Simulation summary

| compound | space group | method | theoretical E_g^dir [eV] |
|---|---|---|---|
| Ca2MgH4P2O10 | P-1 | r2SCAN meta-GGA | 6.489 |